First-principles data

r2SCAN+D3(BJ) run on rhombohedral ordered Ta0.75Nb0.25S2 in R3m, #160 finished: formation energy = -1.27 eV/atom